DFT results

We ran HSEsol on Zn8Ge8Sb15P (C2) and found that its magnetization M is 0.00 μB/atom.